DFT-HSE06 predicts that Na3InCl6 (R3) has a volume of 25.5 Å³ per atom.